PBEsol on r2SCAN+rVV10 geometries gives nitrogen substituted for oxygen at the head-to-tail 90° (101) domain boundary in tetragonal PbTiO₃ (charge -1, defect at (0.5, 0.5, 0) of the non-polar parent's cell, one defect per 89 Å² of wall) (remark: not checked against measurements; a lower bound) a barrier for the same area of wall without the defect of 0.047 eV.
LDA on r2SCAN+rVV10 geometries gives a vacancy of O at the 180° domain wall on (010) in polar orthorhombic (Pca21) HfO2 (with the tetragonal pattern kept and the polar layers in register, charge +1, defect at (0.25, 0.25, 0.25) of the non-polar parent's cell, 4-fold O site, one defect per 53 Å² of wall, wall moving with oxygen staying in its cation tetrahedron) (remark: not checked against measurements; may be far too low, as this method favours a form midway through the step) a barrier for the same area of wall without the defect of 0.191 eV.
HSE06 on r2SCAN+rVV10 geometries predicts that Hi⁺ bonded to O at the 180° domain boundary on the (110) plane in polar Pca2₁ Hf₀.₅Zr₀.₅O₂ (with the tetragonal pattern reversed and the polar layers in register, cations ordered in planes that alternate along c, charge +1, defect at (0.25, 0.75, 0.25) of the non-polar parent's cell, 3-fold O site, one defect per 74 Å² of wall, wall moving with oxygen crossing the cation plane) (remark: not checked against measurements; depends on the cell's width) has a barrier for the same area of wall without the defect of 0.283 eV.
LDA on r2SCAN+rVV10 geometries gives an La_Hf + V_O complex at the (110)-plane 180° domain wall in Pca2₁ orthorhombic Hf₀.₅Zr₀.₅O₂ (with the tetragonal pattern reversed and the polar layers in register, cations ordered in planes that alternate along c, charge +1, defect at (0, 0, 0) and (0.25, -0.25, -0.25) of the non-polar parent's cell, 3-fold O site, one defect per 74 Å² of wall, wall moving with oxygen crossing the cation plane) (remark: not checked against measurements; depends on the cell's width) a barrier for the same area of wall without the defect of 0.257 eV.
PBEsol on r2SCAN+rVV10 geometries gives substitutional Si_Hf defect at the (010) 180° domain wall of Pca2_1 HfO₂ (with the tetragonal pattern reversed and the polar layers in register, which is locally Pbca, at -2% biaxial strain across the polar axis, charge 0, defect at (0, 0, 0) of the non-polar parent's cell, one defect per 52 Å² of wall, wall moving with oxygen crossing the cation plane) (remark: not checked against measurements) a barrier for the same area of wall without the defect of 0.724 eV.
r2SCAN on r2SCAN+rVV10 geometries predicts that N in place of O at the 180° domain wall on (21-30) in wurtzite ZnO (an IDB* with a kink every 2½ cells, whose step moves those kinks, charge -1, one defect per 89 Å² of wall) (remark: not checked against measurements) has a barrier for the same area of wall without the defect of 0.486 eV.